CuCdAlTe3 (No. 8); hybrid DFT (HSE06); computed min. direct gap: 1.51 eV; computed band gap in the presence of spin-orbit coupling: 1.35 eV